## WSTe [P-6m2], at 3 GPa
PBE0 results
remark: doubtful: the step to a band edge, which was taken from another method's bands, may not hold here
calculated band gap: 1.06 eV

## Mn2CoCuSb2 (manganese cobalt copper antimonide) [P-4m2], (100) in-plane biaxial strain of +3%, no out-of-plane cell relaxation
revPBE results
density of states within about 0.2 eV of the Fermi level: 0.316 states/eV per atom
spin polarisation near the Fermi level: 84.28 %
largest spin moment on one atom: 3.780 μB

## Mo2SSe3 [P-3m1], -0.75% biaxial strain in the (0001) plane
PBE+D3(BJ) results
electron effective mass: 0.55 m_e

## NbHfPb$_2$O$_6$ [No. 123]
r²SCAN results
density of states within about 0.2 eV of the Fermi level: 0.361 states/eV per atom

## NbInS$_3$, two-dimensional structure, under an in-plane biaxial strain of +0.75%
LDA results
remark: doubtful
work function: 4.49 eV

## Ni$_3$Pd [No. 65], under biaxial strain of -1.2% in the (100) plane
PBEsol results
volume: 11.4 Å³/atom

## ordered W$_{0.25}$Mo$_{0.75}$Se$_{0.25}$Te$_{1.75}$ [No. 156], under biaxial strain of -1.5% in the (0001) plane
rVV10 results
volume: 25.3 Å³/atom

## TaNbBi2 [Imm2]
PBEsol results
remark: doubtful
shear modulus (Hill average): 45.47 GPa
Young's modulus (Hill average): 121.7 GPa
Poisson's ratio (Hill average): 0.338
longitudinal speed of sound in a polycrystal: 3.801 km/s
transverse speed of sound in a polycrystal: 1.881 km/s
elastic Debye temperature: 223.2 K